Computed values

formula  case  method  remark  trap energy ET − EV for the +1/0 transition, with respect to the GaAs valence band [eV]  trap energy ET − EV for the 0/-1 transition, with respect to the GaAs valence band [eV]
an As vacancy with added O near the interface of Al2O3 on Ga-terminated GaAs(001)  1.7 Å into the GaAs from interface 1, the upper cation-terminated (001) face of GaAs against Al2O3  HISS  one site in one model; a metastable level in HSE06; the same calculation in HSE06 missed its lab check  1.33  1.28